Formula, System, Functional, Remark, Net spin on all the Ca atoms [electrons], Net spin on all the Fe atoms [electrons], Net spin on all the Ga atoms [electrons], Net spin on all the O atoms [electrons]
monoclinic Ga₂O₃, "Ca_Ga-Fe_Ga pair, charge +1, spin 3/2, on the Ga site with 6 O at a mean 2.00 Å and the Ga site with 6 O at a mean 2.00 Å, about C1 symmetry", PBEsol on HSE06 geometries, the ground state is unsure, 0.01, 2.18, 0.03, 0.78